Within HSE06-D3(BJ)//r2SCAN+rVV10, the etch step Cl(g) → Cl (on the site's own Si), with the surface's Si-Si (the named bond) parted (the first reaction of Cl• near the Si-Si back bond of (*Si)2SiCl2; once the site has reacted with 1 HCl) on Si(111), with one H on each top Si atom (1.15 nm² cell) (remark: this method missed its lab check on barriers; a barrierless path may exist; another bond may react more easily; its electronic state is in doubt; semilocal DFT tends to lower or remove radicals' barriers; the etchant has already bound at the start; the path was followed in a higher electronic state; the saddle covers only part of the step; the saddle may be that of another motion) is found to have an energy barrier for the back reaction of 0.87 eV.